First-principles data

We ran r2SCAN meta-GGA on the BiCoZr (2 1 0) surface (F-43m, cubic) (spin-unpolarized) and found that its surface energy σ is 1.8 J/m^2.

When SrCa2BiN (P4/mmm) is calculated with DFT (PBEsol), the bulk modulus B is 55 GPa.

When Zn7Cd4Mg4GeSe16 (P-4, tetragonal) is calculated with HSEsol, the E_form is -0.9 eV/atom.

We ran r2SCAN+D4 on SbAsSeS2 (Pnma, orthorhombic) and found that its volume per atom is 25 Å3/atom.

We ran r2SCAN meta-GGA on TaPa2AlN6 (P2_1/c, monoclinic) and found that its E_form is -1.6 eV/atom.

When the CoMnNb (0 0 1) surface (Imma, orthorhombic) is calculated with r2SCAN meta-GGA, the surface energy σ is 2.7 J/m^2.

We ran r2SCAN+rVV10 on Hg2CdZnTe4 (I-4) and found that its volume per atom is 33 Å3/atom.

When CoAgTe4 (P2_1/c, monoclinic) is calculated with r2SCAN+rVV10, the net magnetic moment μ is 0.1 μ_B/atom.

We ran r2SCAN+U on Zn3V5O15 (P-1) and found that its calculated direct gap E_g^dir is 1.80 eV.

When the (0 1 0) surface plane of Cd2SiO4 (cadmium orthosilicate) (Pnma, orthorhombic) is calculated with r2SCAN meta-GGA, the surface energy σ is 0.9 J/m^2.

When the point defect Vac_N (q = 0) in Be24C9N4 (I4/m, tetragonal) is calculated with r2SCAN meta-GGA, the vacancy-induced change in total magnetic moment is 0.00 μB.

When B7O3N5 (P-6m2, hexagonal) is calculated with r2SCAN meta-GGA, the density ρ is 2.27 g/cm^3 and the cohesive energy per atom is 6.78 eV/atom.

When CuCo2InS4 (I-42m) is calculated with r2SCAN meta-GGA, the E_form is -0.6 eV/atom.

When LaAl3C3 (P-6m2) is calculated with r2SCAN meta-GGA, the E_form is -0.3 eV/atom.

We ran r2SCAN meta-GGA on Ti19N20 (Cmmm, orthorhombic) and found that its volume per atom is 10 Å3/atom.

When MgCs3Cl5 (I4/mcm, tetragonal) is calculated with HSE06 hybrid DFT, the calculated bandgap energy is 6.0 eV.

When the point defect Vac_O (q = 0) in PaAlCd2O6 (P2_1/c, monoclinic) (O-rich chemical potentials) is calculated with r2SCAN meta-GGA, the energy of formation is 4.7 eV.

We ran r2SCAN meta-GGA on the TcSn16Zr6CeO48 (10-11) surface (P3, trigonal) and found that its surface energy σ is 1.2 J/m^2.

We ran r2SCAN+U on WScO4 (Cmmm, orthorhombic) and found that its surface V_O formation energy is 4.88 eV.

When Sn2KGe3 (Amm2, orthorhombic) is calculated with r2SCAN meta-GGA, the density ρ is 4.80 g/cm^3, the energy relative to competing phases is 53 meV per atom, the cohesive energy per atom is 3.25 eV/atom and the D(E_F) is 0.28 per eV per atom.

When Sc5As3Se2 (P-3m1, trigonal) is calculated with r2SCAN meta-GGA, the volume per atom is 21 Å3/atom.

We ran r2SCAN meta-GGA on the Cu3Ni9Ge4Si2 (10-12) surface (P-62m, hexagonal) (spin-unpolarized) and found that its surface energy σ is 1.4 J/m^2.

When KMoO3 (Cmcm) is calculated with r2SCAN meta-GGA, the E_form is -2.1 eV/atom.

When the In2TlF7 (1 0 1) surface (Immm, orthorhombic) (same facet, different termination) is calculated with r2SCAN+rVV10 (remark: may be polar), the surface energy σ is 1.1 J/m^2.

We ran r2SCAN meta-GGA on the point defect Vac_Al (q = 0) in AlSc2N (P6_3/mmc, hexagonal) (Al-rich chemical potentials) and found that its energy of formation is 1.9 eV.

We ran HSE06 hybrid DFT on TiCu16Y7O32 (P1, triclinic) and found that its volume per atom is 11 Å3/atom.

When Ta12C11Sb (P-3m1, trigonal) is calculated with r2SCAN meta-GGA, the density ρ is 14.12 g/cm^3, the energy relative to competing phases is 41 meV per atom, the cohesive energy per atom is 8.21 eV/atom and the D(E_F) is 0.27 per eV per atom.

We ran r2SCAN+U on the V7SiO20 (0 1 0) surface (P-1, triclinic) (on: anion) and found that its energy of adsorption E_ad of H bound to an anion is -2.74 eV.

We ran r2SCAN+rVV10 on the ordered AlSb0.5As0.5 (1 0 0) surface (Pmn2_1, orthorhombic) and found that its surface energy σ is 0.8 J/m^2.

We ran r2SCAN meta-GGA on clinopyroxene zinc metasilicate and found that its shear modulus G is 52 GPa and its Young modulus is 130 GPa.

We ran r2SCAN+rVV10 on BiKTeS (F-43m, cubic) and found that its shear modulus G is 22 GPa and its Young modulus is 55 GPa.

When Cu3Pt4Sb (I4/mmm, tetragonal) is calculated with r2SCAN meta-GGA, the E_form is -0.2 eV/atom.